Simulation summary

Cu₄ScLa (space group #191) was studied in r2SCAN+rVV10, where its formation energy equals -0.20 eV per atom.
Within r2SCAN, Ni2Si (space group Pnma) (no spin) is found to have a formation energy of -0.53 eV per atom. As measured, Ni2Si (anti-PbCl2 type, low-temperature form, Pnma) has a formation enthalpy of -132 kJ/mol (298 K).